Formula & Space group & System & Method & Remark & Result \\
\hline
gaseous Ta(SiH3)Cl4 & - & name: tetrachloro(silyl)tantalum & PBE0-D3(BJ)//ωB97X-D3(BJ) & not checked against measurements & vertical ionization energy 9.40 eV; adiabatic ionization energy (the cation is rearranged) 8.02 eV; vertical electron affinity 1.92 eV; adiabatic electron affinity 2.32 eV; anion vertical detachment energy 2.75 eV \\
short-circuited Ru(0001)/wurtzite AlN(0001)/Ru(0001) capacitor & - & 8 cation planes thick, hcp Ru strained to fit the film, abrupt single-domain model, planes counted from the interface that the polarization points away from & r2SCAN+rVV10 & not checked against measurements & out-of-plane polar cation-anion offset in cation plane 7 0.59 Å; out-of-plane polar cation-anion offset in cation plane 8 0.63 Å \\
single Ir adatom on Ru(0001) with both in-plane lattice constants reduced by 1.5% & - & - & r2SCAN+rVV10 & - & distance to the nearest Ru atom (at the easiest hop's saddle) 2.38 Å; height above the clean surface's outermost atom (at the easiest hop's saddle) 1.93 Å; Bader charge (at the easiest hop's saddle) -0.32 e; magnitude of its Hirshfeld spin moment (at the easiest hop's saddle) 0.91 μB \\
Mo & Im-3m, cubic & magnesium replacing molybdenum at the pure edge (1/2)⟨111⟩ dislocation, b = 1/2⟨111⟩, line direction ⟨112⟩, slip plane (110), defect spacing of 7.7 Å along the line & DFT (PBEsol) & - & distance from Mg to its nearest atom (at the core) 2.75 Å; Löwdin charge of Mg (at the core) 1.13 e; distance of its best site from the core's centre 1.8 Å; excess Voronoi volume of its best site in the clean core 15.5 % \\
HfO$_{2}$ film on the In-terminated InAs(001) substrate & - & O atom (bonded to 3 Hf at 2.00 to 2.10 Å; 5.9 Å into the amorphous HfO2 from the interface) in a stack & r2SCAN ΔSCF on HSE06 geometries & atoms' shifts narrowly missed their lab check; one small model of the interface & core-level O 1s binding-energy shift (relative to the mean line inside the amorphous HfO2) 0.20 eV \\
bare (110) face of NiAl & - & C atom (bonded to 3 H and Zn; one of 2 alike) of intact adsorbed ZnMe2, surface concentration Γ = 1.08 nm⁻² & PBEsol ΔSCF on r2SCAN+rVV10 geometries & not checked against measurements; at best metastable, as a reacted form is lower & core-level C 1s binding-energy shift (relative to C bonded to 3 H and Zn in gaseous ZnMe2, after adding the adsorbate-free surface's work function) -1.96 eV \\
coherent epitaxial Cu film on Rh(100) & - & 3-layer film & r2SCAN+rVV10 & - & work function 4.55 eV; shortest distance from the first layer to substrate Rh 2.60 Å; Bader charge per atom of the first layer 0.09 e; magnitude of the top layer's Hirshfeld spin moment per atom 0.00 μB; top layer's d-band centre relative to the Fermi level -2.34 eV \\
gas-phase dissociative electron attachment e⁻ + AlMe2(CH2Ph) → AlMe(CH2Ph) + CH3⁻ & - & - & ωB97M-V//ωB97X-D3(BJ) & not checked against measurements & thermochemical threshold energy at 0 K 3.59 eV \\
a-HfO$_{2}$ between two W(110) contacts (6.2 extra O/nm²) & - & model's 3 O atoms bonded to three W and two Hf in the amorphous HfO2 in a stack & PBEsol on r2SCAN geometries & atoms' shifts narrowly missed their lab check; one small model of the interface; the stack has a lower, rebuilt form; the shift's zero is unsure by a few tenths of an eV & mean initial-state O 1s binding-energy shift (relative to the mean line 3 to 5.5 Å from the metal in the amorphous HfO2) 1.08 eV; lowest initial-state O 1s binding-energy shift (relative to the mean line 3 to 5.5 Å from the metal in the amorphous HfO2) 0.94 eV; highest initial-state O 1s binding-energy shift (relative to the mean line 3 to 5.5 Å from the metal in the amorphous HfO2) 1.34 eV \\
K adatom on free-standing O-doped 1H-MoS$_{2}$ monolayer (one upper-face S replaced by O) & - & - & rev-vdW-DF2 on r2SCAN+rVV10 geometries & the same calculation in r2SCAN+rVV10 missed its lab check & binding energy (at its deepest site, against the free atom, positive if bound) 2.07 eV; energy relative to the free atom (at the transition state for passing through) 7.89 eV; energy relative to an adatom on the pristine sheet (at its deepest site) -0.45 eV; energy relative to an adatom on the pristine sheet (at the transition state for passing through) 9.50 eV \\
substitutional K on the Ta site in amorphous TaN & - & mean value over the sites sampled & r2SCAN meta-GGA & not checked against measurements; a learned potential made the glass; other atoms move most in some hops; some hops don't start from their lowest state; only 1 site gave a value; sites were chosen for an easy hop of the host's atom & barrier to hop into a neighbouring Ta vacancy 0.06 eV \\
polar o-phase (Pca21) Hf$_{0.25}$Zr$_{0.75}$O$_{2}$ containing uncompensated O vacancies at a site concentration of 6.25% & - & fully relaxed, one Zr$_{24}$Hf$_{8}$O$_{60}$ SQS, uniform shift-across (SA) switching path through Pbcm, O passing through the cation planes & r2SCAN+rVV10 & - & mean travel of the anions relative to the cations 0.677 Å; effective charge of an anion over its travel -2.08 e \\
bare C54-TiSi2(001) & - & Si atom (in SiH2; bonded to 2 H, and to 2 Si and Ti of the surface) of reacted SiH2Cl2 (split into SiH2 (on Si and Ti) and 2 × Cl (on Ti)), coverage 0.64 per nm² & PBEsol ΔSCF on r2SCAN+rVV10 geometries & not checked against measurements; the thin slab distorts; the surface is metastable, as it has a lower form; other products may be lower & core-level Si 2p3/2 binding-energy shift (relative to Si bonded to 2 H and 2 Cl in gaseous SiH2Cl2, after adding the adsorbate-free surface's work function) -5.38 eV \\
diamond cubic Si & Fd-3m & N on Si's site next to Te on Si's site, charge +1, C3v symmetry & HSE06 at r2SCAN's lattice & - & mean distance from N to 3 Si neighbours (for the defect's N, 64-site cell, one k-point) 1.836 Å \\
HBr adsorbed on clean Ge(100)-p(2×2) with tilted dimers, 1.6 molecules nm⁻² & - & 1.28 nm² slab cell & rev-vdW-DF2//r2SCAN+rVV10 & r2SCAN+rVV10 missed its lab check on level shifts & shift of the vacuum level from the unmodified surface (against the potential deep in the slab) 0.45 eV \\
gas-phase dissociation TiCl4(PMe3)⁻ → TiCl3(PMe3)⁻ + Cl & - & - & ωB97M-V//ωB97X-D3(BJ) & not checked against measurements; far from the other functionals & dissociation energy at 0 K 4.17 eV \\
gas-phase dissociative electron attachment e⁻ + Ti(iPr)(OMe)3 → Ti(OMe)3⁻ + iPr & - & - & ωB97M-V//ωB97X-D3(BJ) & not checked against measurements & thermochemical threshold energy at 0 K 1.95 eV \\
pristine tungsten (110) substrate & - & Cl atom (bonded to Mo) of intact adsorbed MoO2Cl2, surface concentration Γ = 0.88 nm⁻² & r2SCAN ΔSCF on r2SCAN+rVV10 geometries & its lab check passed, but had no case like this; partly dissociated, with a bond stretched by over 18%; at best metastable, as a reacted form is lower & core-level Cl 2p3/2 binding energy (from the Fermi level, calibrated to one measured line) 197.81 eV \\
initially bare MgO(100) after substitution of 0.7 O per nm², each by 2 Br & - & reaction O(surface) + 2 HBr(g) → 2 Br(surface) + H2O(g), 1.41 nm² slab cell & r2SCAN+rVV10 & not checked against measurements & mean reaction energy (from zero up to this coverage) -0.97 eV \\
a-InGaZnO$_{4}$ (cooling rate 270 K/ps) & - & In atom (bonded to 6 O; 3.58 Å from the defect) at interstitial H (charge +1; as a hydroxyl; nearest metals Zn at 2.4 Å, In at 2.6 Å, Ga at 2.6 Å, In at 2.8 Å and In at 2.9 Å) & r2SCAN meta-GGA & such values missed their lab check, which had only other elements; a learned potential made the glass & quadrupole coupling C_Q of ¹¹⁵In -93 MHz; field-gradient asymmetry η 0.26 \\
theta-Al2O3 & C2/m & N on O's site, charge +2, spin 1/2, on the O site with 3 Al at a mean 1.83 Å, about C1 symmetry, nucleus: Al with 4 O at 1.72 to 1.85 Å, 2.7 Å from the atom with the most spin & HSE06 hybrid DFT & the isotropic part lacks core polarization & principal ²⁷Al hyperfine value (smallest in size) -2.17 MHz; principal ²⁷Al hyperfine value (middle in size) -4.99 MHz; principal ²⁷Al hyperfine value (largest in size) -5.25 MHz \\
CH$_{2}$CNCH$_{2}$ on Al/Rh-terminated RhAl(110) & - & - & r2SCAN+rVV10//rev-vdW-DF2 & the same calculation in rev-vdW-DF2 missed its lab check & formation energy (against CH4(g), NH3(g) and H2(g)) 4.17 eV \\
amorphous indium-zinc oxide (2:1 In:Zn) & - & In atom (bonded to 6 O; 3.86 Å from the defect) at interstitial H (charge +1; as a hydroxyl; nearest metals Zn at 2.3 Å, In at 2.6 Å, In at 2.6 Å, Zn at 2.6 Å and In at 2.9 Å) & r2SCAN meta-GGA & such values missed their lab check, which had only other elements; a learned potential made the glass & quadrupole coupling C_Q of ¹¹⁵In -189 MHz; field-gradient asymmetry η 0.88 \\
Pca2_1 Hf$_{0.5}$Zr$_{0.5}$O$_{2}$ (001) slab in vacuum (2 cation layers) & - & polar c axis, layer-by-layer Hf/Zr ordering, OH⁻ and H⁺ adsorbed on the positive and negative faces respectively, each at 1 per 26 Å² & r2SCAN+rVV10 & not checked against measurements; it may have no barrier to the lower form; only metastable & effective coordination number in cation layer 1 (counted from the polarization's positive face) 5.4; effective coordination number in cation layer 2 (counted from the polarization's positive face) 5.6 \\